Simulation summary

schafarzikite-type ZnSb₂O₄
functional: r2SCAN with independent particles and HSE06's gap
IPA optical dielectric constant: 4.42
Abbe number: 18.6
difference in optical absorption threshold between polarizations: 0.09 eV
abs. coeff. (589 nm): 0.00 per μm

InSiP₂N₅ in P2₁2₁2₁
functional: r2SCAN with independent particles and HSE06's gap
IPA optical dielectric constant: 5.32
Abbe number: 15.3
difference in optical absorption threshold between polarizations: 0.45 eV
photovoltaic efficiency limit for an absorber thickness of 500 nm: 3.2 %
abs. coeff. (589 nm): 0.00 per μm

CsBrCl4 in C2/m
functional: r2SCAN+rVV10 with independent particles and HSE06's gap
IPA optical dielectric constant: 3.78
Abbe number: 12.6
difference in optical absorption threshold between polarizations: 3.87 eV
abs. coeff. (589 nm): 0.00 per μm

ordered In₀.₅Al₀.₅Sb in R3m
functional: r2SCAN+rVV10 with independent particles and r2SCAN+rVV10's gap
IPA optical dielectric constant: 12.27
difference in optical absorption threshold between polarizations: 0.18 eV